Calculated properties

aminated monoclinic HfO2(001), with 3.8 bridging NH2 and 3.8 bridging OH per nm², F atom (bonded to 2 Hf of the surface) of reacted F2 (split into F (on N) and F (on Hf)), coverage 0.95 per nm² by HSE06 ΔSCF on r²SCAN+rVV10 geometries (remark: its lab check passed, but had no case like this; the surface is metastable, as it has a lower form; other products may be lower) -> F 1s binding energy (referenced to the vacuum level of the adsorbate-free surface, calibrated to one measured line) 689.28 eV